Simulation summary

Crystal	System	Functional	Remark	E_coads (both molecules before reaction, negative when bound) [eV]	net energy change from isolated reactants to isolated products [eV]	Reaction energy ΔE at the most favourable site found (isolated reactants to isolated products) [eV]	ΔE (separated reactants → adsorbed products) [eV]
(10-10) surface of β-Si₃N₄ terminated by NH₂ (4.5 nm⁻²) and NH (4.5 nm⁻²)	etch step (*N)3Si(OH) + H2O(g) + H2O(g) → (*N)2Si(OH)2 + *NH + H2O(g) (H2O breaking the Si-N back bond, with a second H2O as the proton's relay), 1.32 nm² surface cell	RPBE//r2SCAN+rVV10	not checked against measurements	-0.49	0.72	0.09	0.77